At the TASK level, C interstitial near the nitrided SiO2/4H-SiC interface on the polar faces (0.6 Å into the amorphous SiO2 from interface 2, the C face, (000-1), of 4H-SiC against nitrided SiO2, bonded to 2 C at charge +2, bonded to 1 C + 3 Si at charge -2) (remark: one site in one model; one charge is only metastable; includes a wider rearrangement of the stack; its depth differs with its charge; the same calculation in HSE06 missed its lab check) shows a defect level (-1/-2) above EV of 4H-SiC of 4.12 eV.
At the HISS level, Ni on Y's site in cubic Y2O3 (Ia-3) (on the Y site with 6 O neighbours at a mean 2.28 Å, net spin 1 μB at charge -2 and 0 μB at charge -3, in a metastable form at charge -3) (remark: it has rearranged away from the named sites; a lower electronic state was found; one charge would lose its carrier to a band; one vibration describes it poorly; such values missed their lab check) shows a Huang–Rhys factor S for relaxation in charge state -2 from the geometry of charge state -3 of 50, an effective vibrational energy ħΩ of the charge -2 state along the -2/-3 configuration coordinate of 26 meV, a Huang–Rhys factor S for relaxation in charge state -3 from the geometry of charge state -2 of 68 and an effective vibrational energy ħΩ of the charge -3 state along the -2/-3 configuration coordinate of 24 meV.